DFT results

[DFT-HSE06] trigonal SmYGeI₂ (P3m1) (remark: 4f levels left out): theoretical min. direct gap = 0.87 eV
[DFT-HSE06] monoclinic CsRbAt₂O₆ (Pm): theoretical min. direct gap = 2.80 eV, bandgap calculated with spin–orbit coupling (SOC) = 1.81 eV, theoretical minimum direct band gap with spin-orbit coupling = 1.81 eV
[DFT-HSE06] rhombohedral Tl₂Mg(CO₃)₂ (R-3): theoretical min. direct gap = 4.52 eV, bandgap calculated with spin–orbit coupling (SOC) = 3.46 eV, theoretical minimum direct band gap with spin-orbit coupling = 4.40 eV
[DFT-r2SCAN] tetragonal ScRuIn (I4mm): theoretical min. direct gap = 0.53 eV
[DFT-HSE06] triclinic C₂₄H₃₄CoN₂O₁₀ (P-1): theoretical min. direct gap = 4.25 eV
[DFT-HSE06] monoclinic RbScGeS₃ (P2₁/m): theoretical min. direct gap = 1.84 eV, bandgap calculated with spin–orbit coupling (SOC) = 1.78 eV
[DFT-HSE06] monoclinic In₂NpBr₆ (P2₁/c): theoretical min. direct gap = 2.00 eV
[DFT-HSE06] rhombohedral Cs₃Sc₃SnS₈ (R-3m): theoretical min. direct gap = 1.42 eV, bandgap calculated with spin–orbit coupling (SOC) = 1.38 eV, theoretical minimum direct band gap with spin-orbit coupling = 1.38 eV
[r²SCAN+rVV10] monoclinic K₂OsBr₄Cl₂ (C2/m): theoretical min. direct gap = 0.47 eV, bandgap calculated with spin–orbit coupling (SOC) = 0.46 eV
[DFT-HSE06] wurtzite CdSe (P6₃mc): theoretical min. direct gap = 1.58 eV, bandgap calculated with spin–orbit coupling (SOC) = 1.45 eV, theoretical minimum direct band gap with spin-orbit coupling = 1.45 eV [lab value: band gap 1.7 eV (hexagonal), band gap 1.7 eV (bulk)]
[DFT-HSE06] orthorhombic Ag₃B₆O₁₀I (Pnma): theoretical min. direct gap = 4.06 eV, bandgap calculated with spin–orbit coupling (SOC) = 3.97 eV, theoretical minimum direct band gap with spin-orbit coupling = 3.97 eV
[DFT-r2SCAN] PbPuO5 (C2/c): theoretical min. direct gap = 0.50 eV, bandgap calculated with spin–orbit coupling (SOC) = 0.38 eV
[DFT-HSE06] monoclinic AuS (C2/m): theoretical min. direct gap = 1.90 eV, bandgap calculated with spin–orbit coupling (SOC) = 0.99 eV, theoretical minimum direct band gap with spin-orbit coupling = 1.92 eV
[DFT-HSE06] orthorhombic NiCoGeO₄ (Imma): theoretical min. direct gap = 3.28 eV
[DFT-HSE06] monoclinic Tl₂Ag₂ZrSe₄ (C2/m): theoretical min. direct gap = 1.03 eV, bandgap calculated with spin–orbit coupling (SOC) = 0.87 eV, theoretical minimum direct band gap with spin-orbit coupling = 1.00 eV
[DFT-HSE06] monoclinic RbPaOSe₂ (P2₁/m): theoretical min. direct gap = 3.11 eV, bandgap calculated with spin–orbit coupling (SOC) = 3.04 eV, theoretical minimum direct band gap with spin-orbit coupling = 3.06 eV